Computed values

- perovskite (CaTiO3)_8 cell with Gd occupying 2 of the Ca positions and 1 more left vacant, most stable of the arrangements considered, mechanically free, symmetry Pm, pseudocubic a, b, c from shortest to longest: DFT-LDA (remark: not checked against measurements; the perovskite cell's tilts and polarity may come from its cation order) average bond angle at the anions bridging octahedra 152.5 °, largest departure of a unit-cell angle from 90° 1.3 °